First-principles data

Crystal & Symmetry & System & Method & net spin magnetisation per cell [μB] & Maximum local spin moment [μB] \\
\hline
CdHgSTe & #156 & neutral sulfur-on-cadmium antisite defect (S_Cd), 36-atom supercell & HSE06 & 2.01 & 0.461 \\